pyromorphite (lead chloride phosphate)
functional: LDA
static dielectric constant: 41.3
experiment: static permittivity = 47.5 (pyromorphite, at 75 cm wavelength (about 400 MHz))

monazite samarium(III) phosphate
functional: r2SCAN
static dielectric constant: 11.0
experiment: static permittivity = 11.1 (ceramic, at microwave frequency)

strontiofluorite (strontium difluoride)
functional: HSEsol
static dielectric constant: 6.8
experiment: static permittivity = 6.5 (300 K, at 500 Hz-100 GHz)

baghdadite (ZrCa3Si2O9)
functional: BLYP
static dielectric constant: 13.2
experiment: static permittivity = 10.6 (ceramic, at microwave frequency)

perovskite RbMnF3 in Pm-3m
functional: HSEsol
static dielectric constant: 8.4
experiment: static permittivity = 8 (298 K, approximate, 100 Hz to 10 MHz, bridge method)

ceria (CeO2) in Fm-3m
functional: PBE+D3
static dielectric constant: 29.8
experiment: static permittivity = 26 (cubic)

chalcopyrite copper thiogallate in I-42d
functional: PBEsol
static dielectric constant: 11.2
experiment: static permittivity = 7.6

rock-salt thulium(II) telluride in Fm-3m, 4f in valence
functional: PBEsol+U
static dielectric constant: 15.1
experiment: static permittivity = 7.2